compound & space group & functional & remark & formation energy [eV/atom] & experimental value \\
\hline
HfMoC (hafnium molybdenum carbide) & No. 160 & DFT (LDA) & - & -0.44 & - \\
HfPt2Sn & Fm-3m & DFT (r2SCAN) & - & -0.80 & - \\
HfSiC$_{2}$ & No. 156 & DFT-PBEsol & - & -0.03 & - \\
HfPdPb intermetallic & No. 216 & PET-OMAD-S (machine-learned potential) & - & -0.47 & - \\
cesium hexafluorogermanate & No. 225 & PET-MAD-S 1.6+D3(BJ) (machine-learned potential) & - & -3.06 & - \\
half-Heusler LiInGe & - & DFT-PBEsol & - & -0.26 & - \\
RhCuAl2 & P4/mmm & DFT-PBEsol & - & -0.66 & - \\
MgPb3Se4 & Pm-3m & DFT-PBEsol & - & -0.64 & - \\
ZnSiN2 & P3m1 & DFT (LDA) & - & -0.83 & - \\
wurtzite mercury sulfide & No. 186 & DFT-PBEsol & - & -0.17 & HgS (phase not stated): formation enthalpy = -13.9 kcal/mol, or -0.301 eV/atom (298 K) \\
TiRuNiSi$_{2}$ (titanium ruthenium nickel silicide) & No. 119 & DFT-PBEsol & - & -0.62 & - \\
IrCu$_{2}$ intermetallic & No. 139 & r2SCAN+SOC & doubtful: it includes the strain energy of another functional's geometry & 0.12 & - \\
θ-tantalum nitride & - & DFT (LDA) & doubtful: it includes the strain energy of another functional's geometry & -1.61 & TaN (phase not stated): formation enthalpy = -58.2 kcal/mol (298 K) \\
ZrRuN & P4/nmm & DFT-PBEsol & - & 0.00 & - \\
NbRuCo$_{2}$ intermetallic & No. 123 & DFT-PBEsol & - & -0.17 & - \\
PtCu intermetallic & No. 194 & SCAN & - & 0.30 & - \\
InAl$_{3}$Sb$_{2}$As$_{2}$ & No. 115 & PET-OMAD-S (machine-learned potential) & - & -0.20 & - \\
SrRu2P2 & I4/mmm & DFT (r2SCAN) & doubtful: it includes the strain energy of another functional's geometry & -1.02 & - \\
BaIn$_{4}$ intermetallic & No. 139 & DFT-PBEsol & - & -0.40 & - \\
LiMgPdSn & F-43m & DFT (r2SCAN) & doubtful: it includes the strain energy of another functional's geometry & -0.60 & - \\
TiAl3 & P4/mmm & LAK & doubtful: it includes the strain energy of another functional's geometry & -0.17 & TiAl3 (γ, I4/mmm): formation enthalpy = -142.3 kJ/mol \\
ordered Hf$_{0.75}$Zr$_{0.25}$N & No. 187 & DFT (r2SCAN) & - & -1.88 & - \\
ordered Ti$_{0.25}$Zr$_{0.75}$N & No. 123 & DFT-PBEsol & - & -1.88 & - \\
WC-type molybdenum phosphide & - & WC & - & -0.75 & - \\
IrAgCu$_{2}$ intermetallic & No. 156 & DFT-PBEsol & - & 0.18 & - \\
Sr4Cl7F & P-43m & vdW-DF-C09 & - & -2.97 & - \\
TaWMoAl intermetallic & No. 216 & SevenNet-l3i5 (machine-learned potential) & - & -0.10 & - \\
NbMoSiC & No. 187 & DFT (r2SCAN) & - & -0.39 & - \\
YScIn$_{2}$N$_{4}$ (yttrium scandium indium nitride) & No. 160 & PET-OMat-S+D3(BJ) (machine-learned potential) & - & -0.94 & - \\
TiCoCuAl intermetallic & No. 99 & DFT-PBEsol & - & -0.37 & - \\
ordered CuI$_{0.25}$Br$_{0.75}$ & No. 215 & PET-OMAD-S (machine-learned potential) & - & -0.29 & - \\
Li$_{2}$CGe & No. 194 & DFT-PBEsol & - & 0.75 & - \\